Relaxed structures from a DFT study of Be on Si's site next to P on Si's site in SiC (P63mc); 4H polytype, on the Si site with 4 C at 1.88 to 1.89 Å and the Si site with 4 C at 1.89 to 1.90 Å

They can include metastable forms, forms that only their symmetry keeps from distorting, and reference structures, such as a clean host or a free molecule. Many lattices were held, and may come from another functional. Learned potentials proposed many of the starting structures, and made any amorphous part.

A supercell with the defect (1 Be, 80 C, 1 P and 78 Si atoms, charge -1), relaxed in r2SCAN:
160
Lattice="-6.1558 10.6622 0 7.6948 -2.6655 -10.0772 -12.3116 -5.3311 0" pbc="T T T"
Si -6.152 -5.329 -10.075
Si -3.075 -5.332 -10.076
Si -4.616 -2.66 -10.075
Si -3.092 0.012 -10.076
Si 0.006 0.007 -10.073
Si 1.531 2.655 -10.073
Si 4.613 2.664 -10.076
C -6.155 -5.329 -8.19
C -3.078 -5.33 -8.19
C -7.695 -2.665 -8.189
C -4.617 -2.664 -8.19
C -1.54 -2.666 -8.189
C 1.538 -2.666 -8.19
C 4.618 -2.664 -8.19
C -9.234 0.001 -8.189
C -6.158 0 -8.19
C -3.078 0 -8.19
C 0.001 -0.002 -8.188
C 3.078 0 -8.191
C -10.772 2.666 -8.19
C -7.694 2.666 -8.191
C -4.623 2.663 -8.187
C -1.53 2.661 -8.244
C 1.54 2.665 -8.189
C -6.156 5.332 -8.192
C -3.079 5.338 -8.188
C 0 5.332 -8.19
Si -0.002 -3.556 -7.556
Si -7.694 -0.889 -7.554
Si -1.542 -0.893 -7.554
Si 1.542 -0.892 -7.556
Si 4.62 -0.887 -7.551
Si -9.233 1.78 -7.556
Si -6.158 1.777 -7.554
Si -3.092 1.774 -7.567
Si 0.01 1.77 -7.563
Si 3.083 1.775 -7.554
Si -7.694 4.443 -7.554
Si -4.618 4.443 -7.559
Si 1.54 4.445 -7.557
Si -1.544 4.456 -7.568
Si -3.078 7.109 -7.557
Si 0 7.114 -7.555
Si -4.617 -6.216 -7.547
Si -6.153 -3.555 -7.545
Si -3.081 -3.555 -7.546
Si -4.621 -0.89 -7.549
C -7.694 -6.217 -5.666
C -9.235 -3.554 -5.663
C -6.155 -3.554 -5.659
C -3.082 -3.554 -5.661
C -10.773 -0.888 -5.664
C -7.696 -0.889 -5.662
C -4.618 -0.888 -5.665
C -1.541 -0.89 -5.661
C 1.538 -0.887 -5.663
C -12.312 1.779 -5.661
C -9.235 1.778 -5.661
C -6.16 1.777 -5.658
C -3.072 1.781 -5.673
C -0.005 1.78 -5.671
C -10.775 4.445 -5.662
C -7.697 4.443 -5.669
C -4.62 4.445 -5.662
C -1.539 4.437 -5.673
C -6.158 7.109 -5.661
C -3.078 7.11 -5.661
Si -9.227 -5.333 -5.033
Si -6.147 -5.325 -4.988
Si -10.77 -2.665 -5.039
Si -7.687 -2.669 -5.031
Si -4.617 -2.674 -4.988
Si -1.548 -2.673 -5.032
Si -12.31 0.003 -5.04
Si -9.231 0.002 -5.037
Si -6.153 -0.002 -5.031
Si -3.083 -0.004 -5.037
Si -0.003 -0.003 -5.039
Si -13.85 2.674 -5.033
Si -10.771 2.677 -5.032
Si -7.698 2.673 -5.032
Si -4.619 2.667 -5.042
Si -1.54 2.666 -5.038
Si -9.241 5.336 -5.001
Si -6.165 5.33 -5.034
Si -3.081 5.332 -5.041
Si -4.619 7.997 -5.037
C -10.774 -2.666 -3.152
C -12.311 0.002 -3.151
C -0.002 0 -3.15
C -4.617 2.664 -3.151
C -1.536 2.668 -3.151
C -9.229 5.328 -3.161
C -3.077 5.329 -3.151
C -9.237 -5.328 -3.147
C -7.694 -2.667 -3.15
C -4.616 -2.658 -3.144
C -9.236 -0.001 -3.149
C -6.163 -0.001 -3.144
C -3.073 0.005 -3.149
C -13.85 2.66 -3.147
C -10.771 2.67 -3.143
C -7.703 2.664 -3.138
C -12.317 5.326 -3.145
C -6.157 5.336 -3.14
C -7.698 7.992 -3.143
C -4.618 7.997 -3.149
Si -7.651 -4.458 -2.533
Si -10.768 -4.447 -2.522
Si -12.308 -1.775 -2.521
Si -9.224 -1.783 -2.523
Si -6.122 -1.807 -2.533
Si -3.113 -1.801 -2.534
Si -13.851 0.893 -2.522
Si -10.769 0.899 -2.524
Si -7.694 0.889 -2.523
Si -4.619 0.881 -2.525
Si -1.542 0.886 -2.522
Si -15.384 3.557 -2.524
Si -12.307 3.596 -2.532
Si -9.242 3.609 -2.545
Si -6.161 3.555 -2.526
Si -3.079 3.553 -2.522
Be -10.76 6.213 -2.54
Si -7.747 6.199 -2.545
Si -4.621 6.219 -2.524
Si -6.164 8.878 -2.524
C -10.768 -4.446 -0.625
C -12.307 -1.773 -0.626
C -9.231 -1.778 -0.625
C -6.147 -1.79 -0.626
C -13.854 0.888 -0.625
C -10.765 0.901 -0.625
C -7.701 0.896 -0.623
C -4.617 0.887 -0.626
C -1.536 0.89 -0.625
C -15.39 3.553 -0.626
C -12.313 3.553 -0.625
C -9.235 3.62 -0.603
C -6.155 3.552 -0.625
C -3.078 3.554 -0.625
C -13.831 6.219 -0.626
C -10.713 6.186 -0.574
C -7.753 6.188 -0.603
C -4.632 6.22 -0.625
C -9.234 8.888 -0.627
C -6.162 8.872 -0.626
Si -7.685 -2.67 -0.006
Si -9.234 -0.001 0.001
Si -6.153 -0.01 -0.005
Si -3.078 -0.003 -0.003
Si -13.849 2.669 -0.002
Si -4.615 2.661 -0.001
Si -15.374 5.332 -0.004
Si -12.28 5.333 -0.014
P -9.269 5.351 -0.011
Si -10.759 7.97 -0.015
Si -7.713 8.003 0
Si -4.617 7.998 -0.001
Si -6.155 10.659 -0.001
